Crystal & Space group & Theory & Result \\
\hline
Hf$_{2}$Ir$_{2}$BiSb & #115 & DFT (PBEsol) & elastic constant C$_{33}$ 247.3 GPa; elastic constant C$_{44}$ 68.37 GPa; Poisson's ratio (Hill) 0.316; longitudinal sound speed in the polycrystalline material 4.215 km/s; polycrystalline shear wave velocity 2.188 km/s; Debye temperature Θ$_{D}$ from the average sound velocity 263.9 K \\
Y$_{2}$Ni$_{2}$GeSi & #187 & DFT (LDA) & elastic constant C$_{33}$ 96.08 GPa; elastic constant C$_{44}$ 67.36 GPa; Poisson's ratio (Hill) 0.327; longitudinal sound speed in the polycrystalline material 5.125 km/s; polycrystalline shear wave velocity 2.599 km/s; Debye temperature Θ$_{D}$ from the average sound velocity 338.1 K \\
Zr$_{3}$In & #194 & hybrid DFT (HSE06) & elastic constant C$_{33}$ 203.8 GPa; elastic constant C$_{44}$ 49.32 GPa; Poisson's ratio (Hill) 0.291; longitudinal sound speed in the polycrystalline material 4.832 km/s; polycrystalline shear wave velocity 2.621 km/s; Debye temperature Θ$_{D}$ from the average sound velocity 308.8 K \\
CaAg$_{2}$Se$_{4}$ & #88 & DFT (PBEsol) & elastic constant C$_{33}$ 94.55 GPa; elastic constant C$_{44}$ 9.53 GPa; Poisson's ratio (Hill) 0.403; longitudinal sound speed in the polycrystalline material 3.102 km/s; polycrystalline shear wave velocity 1.248 km/s; Debye temperature Θ$_{D}$ from the average sound velocity 146.1 K \\
SrCu$_{2}$SiS$_{4}$ & #121 & DFT (PBEsol) & elastic constant C$_{33}$ 56.01 GPa; elastic constant C$_{44}$ 25.98 GPa; Poisson's ratio (Hill) 0.351; longitudinal sound speed in the polycrystalline material 4.857 km/s; polycrystalline shear wave velocity 2.325 km/s; Debye temperature Θ$_{D}$ from the average sound velocity 290.8 K \\
LaPd$_{4}$Ag$_{2}$ & #139 & DFT (PBEsol) & elastic constant C$_{33}$ 198.3 GPa; elastic constant C$_{44}$ 34.57 GPa; Poisson's ratio (Hill) 0.373; longitudinal sound speed in the polycrystalline material 4.184 km/s; polycrystalline shear wave velocity 1.885 km/s; Debye temperature Θ$_{D}$ from the average sound velocity 243.1 K \\
La$_{2}$ZnO$_{2}$ & #139 & DFT (r2SCAN) & elastic constant C$_{33}$ 75.78 GPa; elastic constant C$_{44}$ 8.45 GPa; Poisson's ratio (Hill) 0.331; longitudinal sound speed in the polycrystalline material 3.867 km/s; polycrystalline shear wave velocity 1.943 km/s; Debye temperature Θ$_{D}$ from the average sound velocity 231.5 K \\
RbMg$_{4}$P$_{2}$Bi & #123 & DFT (PBEsol) & elastic constant C$_{33}$ 38.38 GPa; elastic constant C$_{44}$ 0.82 GPa \\
Hf2PSe2 & R-3m & rVV10 & elastic constant C$_{33}$ 62.29 GPa; elastic constant C$_{44}$ 16.61 GPa; Poisson's ratio (Hill) 0.251 \\
MgCaRh2Ge2 & P4mm & DFT (PBEsol) & elastic constant C$_{33}$ 92.83 GPa; elastic constant C$_{44}$ 28.70 GPa; unscreened plasma energy averaged over polarisation directions 3.677 eV; free-carrier plasma energy in the ab plane 3.679 eV; ħω_p,c 3.673 eV; directionally averaged resistivity–mean free path product 18.20 10⁻¹⁶ Ω m² \\
Mg2CuGaS4 & I-42m & DFT (r2SCAN) & elastic constant C$_{33}$ 96.94 GPa; elastic constant C$_{44}$ 35.56 GPa; Poisson's ratio (Hill) 0.332; longitudinal sound speed in the polycrystalline material 5.827 km/s; polycrystalline shear wave velocity 2.920 km/s; Debye temperature Θ$_{D}$ from the average sound velocity 356.0 K \\
PtSn$_{2}$S$_{5}$Se & #156 & rVV10 & elastic constant C$_{33}$ 32.25 GPa; elastic constant C$_{44}$ 12.11 GPa; Poisson's ratio (Hill) 0.269 \\
Zr$_{2}$SnAsTe$_{2}$ & #115 & rVV10 & elastic constant C$_{33}$ 119.2 GPa; elastic constant C$_{44}$ 41.97 GPa; Poisson's ratio (Hill) 0.303; longitudinal sound speed in the polycrystalline material 4.241 km/s; polycrystalline shear wave velocity 2.254 km/s; Debye temperature Θ$_{D}$ from the average sound velocity 258.7 K \\
CdTiTeO$_{6}$ & #149 & DFT (PBEsol) & elastic constant C$_{33}$ 132.7 GPa; elastic constant C$_{44}$ 33.97 GPa; Poisson's ratio (Hill) 0.330; longitudinal sound speed in the polycrystalline material 5.671 km/s; polycrystalline shear wave velocity 2.855 km/s; Debye temperature Θ$_{D}$ from the average sound velocity 413.1 K \\
ordered Mg$_{0.5}$Zn$_{1.5}$Pd & #191 & DFT (PBEsol) & elastic constant C$_{33}$ 252.8 GPa; elastic constant C$_{44}$ 43.44 GPa; unscreened plasma energy averaged over polarisation directions 6.410 eV; free-carrier plasma energy in the ab plane 5.376 eV; ħω_p,c 8.091 eV; directionally averaged resistivity–mean free path product 11.03 10⁻¹⁶ Ω m² \\
LaZnSi & I41md & DFT (PBEsol) & elastic constant C$_{33}$ 177.3 GPa; elastic constant C$_{44}$ 62.01 GPa; Poisson's ratio (Hill) 0.212; longitudinal sound speed in the polycrystalline material 5.206 km/s; polycrystalline shear wave velocity 3.148 km/s; Debye temperature Θ$_{D}$ from the average sound velocity 371.6 K \\
In2 La1 Y1 Zn2 & P3̄m1 & DFT (PBEsol) & elastic constant C$_{33}$ 82.63 GPa; elastic constant C$_{44}$ 51.52 GPa; unscreened plasma energy averaged over polarisation directions 3.537 eV; free-carrier plasma energy in the ab plane 3.957 eV; ħω_p,c 2.493 eV; directionally averaged resistivity–mean free path product 18.10 10⁻¹⁶ Ω m² \\
Ti$_{2}$AgCuAl$_{2}$ & #187 & DFT (PBEsol) & elastic constant C$_{33}$ 173.2 GPa; elastic constant C$_{44}$ 60.12 GPa; unscreened plasma energy averaged over polarisation directions 3.793 eV; free-carrier plasma energy in the ab plane 2.346 eV; ħω_p,c 5.671 eV; directionally averaged resistivity–mean free path product 10.42 10⁻¹⁶ Ω m² \\
CuYGe & #186 & DFT (PBEsol) & elastic constant C$_{33}$ 93.93 GPa; elastic constant C$_{44}$ 76.13 GPa; Poisson's ratio (Hill) 0.241; longitudinal sound speed in the polycrystalline material 5.066 km/s; polycrystalline shear wave velocity 2.960 km/s; Debye temperature Θ$_{D}$ from the average sound velocity 370.8 K \\
AgAl$_{3}$As$_{2}$Te$_{2}$ & #115 & DFT (PBEsol) & elastic constant C$_{33}$ 85.19 GPa; elastic constant C$_{44}$ 27.95 GPa; Poisson's ratio (Hill) 0.323; longitudinal sound speed in the polycrystalline material 4.433 km/s; polycrystalline shear wave velocity 2.267 km/s; Debye temperature Θ$_{D}$ from the average sound velocity 254.3 K \\
ZrTi$_{2}$NbN$_{4}$ & #123 & DFT (PBEsol) & elastic constant C$_{33}$ 631.4 GPa; elastic constant C$_{44}$ 130.9 GPa; Poisson's ratio (Hill) 0.251; longitudinal sound speed in the polycrystalline material 8.823 km/s; polycrystalline shear wave velocity 5.090 km/s; Debye temperature Θ$_{D}$ from the average sound velocity 772.5 K \\
SrLaAu$_{2}$P$_{2}$ & #164 & DFT (PBEsol) & elastic constant C$_{33}$ 110.6 GPa; elastic constant C$_{44}$ 39.00 GPa; Poisson's ratio (Hill) 0.276; longitudinal sound speed in the polycrystalline material 4.142 km/s; polycrystalline shear wave velocity 2.303 km/s; Debye temperature Θ$_{D}$ from the average sound velocity 271.9 K \\
Nb2Ru4Mo3 & P-3m1 & DFT (PBEsol) & elastic constant C$_{33}$ 362.5 GPa; elastic constant C$_{44}$ 79.52 GPa; Poisson's ratio (Hill) 0.358; longitudinal sound speed in the polycrystalline material 5.785 km/s; polycrystalline shear wave velocity 2.721 km/s; Debye temperature Θ$_{D}$ from the average sound velocity 368.7 K \\
MgCdHg$_{2}$Te$_{4}$ & #121 & DFT (PBEsol) & elastic constant C$_{33}$ 50.09 GPa; elastic constant C$_{44}$ 18.58 GPa; Poisson's ratio (Hill) 0.351; longitudinal sound speed in the polycrystalline material 3.014 km/s; polycrystalline shear wave velocity 1.443 km/s; Debye temperature Θ$_{D}$ from the average sound velocity 148.8 K \\
ordered Sc$_{2}$In$_{0.5}$Al$_{0.5}$ & #187 & DFT (PBEsol) & elastic constant C$_{33}$ 140.6 GPa; elastic constant C$_{44}$ 47.11 GPa; Poisson's ratio (Hill) 0.247; longitudinal sound speed in the polycrystalline material 5.675 km/s; polycrystalline shear wave velocity 3.288 km/s; Debye temperature Θ$_{D}$ from the average sound velocity 390.7 K \\
BaCu$_{2}$P$_{2}$ & #139 & DFT (PBEsol) & elastic constant C$_{33}$ 81.60 GPa; elastic constant C$_{44}$ 53.10 GPa; Poisson's ratio (Hill) 0.269; longitudinal sound speed in the polycrystalline material 4.688 km/s; polycrystalline shear wave velocity 2.637 km/s; Debye temperature Θ$_{D}$ from the average sound velocity 330.9 K \\
Co2Zn2Ge & P-3m1 & hybrid DFT (HSE06) & elastic constant C$_{33}$ 255.7 GPa; elastic constant C$_{44}$ 48.48 GPa; Poisson's ratio (Hill) 0.319; longitudinal sound speed in the polycrystalline material 5.290 km/s; polycrystalline shear wave velocity 2.727 km/s; Debye temperature Θ$_{D}$ from the average sound velocity 383.6 K \\
HfPt$_{2}$Te$_{6}$ & #148 & rev-vdW-DF2 & elastic constant C$_{33}$ 21.71 GPa; elastic constant C$_{44}$ 11.56 GPa; Poisson's ratio (Hill) 0.289 \\
RhSc$_{2}$AlS$_{6}$ & #148 & vdW-DF2 & elastic constant C$_{33}$ 97.96 GPa; elastic constant C$_{44}$ 32.66 GPa; frequency of the highest optical mode at Γ in the computed cell 323.9 cm-1; E$_{mix}$ (ref. RhAl$_{3}$S$_{6}$ and RhSc$_{3}$S$_{6}$, both R$\bar{3}$) 33.14 meV/atom; Poisson's ratio (Hill) 0.270; longitudinal sound speed in the polycrystalline material 5.776 km/s \\
Zr3CuGa5 & P-62m & DFT (PBEsol) & elastic constant C$_{33}$ 188.7 GPa; elastic constant C$_{44}$ 80.12 GPa; Poisson's ratio (Hill) 0.308; longitudinal sound speed in the polycrystalline material 5.062 km/s; polycrystalline shear wave velocity 2.666 km/s; Debye temperature Θ$_{D}$ from the average sound velocity 347.1 K \\
Au$_{2}$Ag$_{2}$SnSb & #107 & DFT (PBEsol) & elastic constant C$_{33}$ 123.9 GPa; elastic constant C$_{44}$ 27.33 GPa; Poisson's ratio (Hill) 0.389; longitudinal sound speed in the polycrystalline material 3.382 km/s; polycrystalline shear wave velocity 1.441 km/s; Debye temperature Θ$_{D}$ from the average sound velocity 178.8 K \\
BaIr$_{2}$O$_{6}$ & #162 & DFT (PBEsol) & elastic constant C$_{33}$ 88.82 GPa; elastic constant C$_{44}$ 29.76 GPa; Poisson's ratio (Hill) 0.350; longitudinal sound speed in the polycrystalline material 4.224 km/s; polycrystalline shear wave velocity 2.030 km/s; Debye temperature Θ$_{D}$ from the average sound velocity 276.7 K \\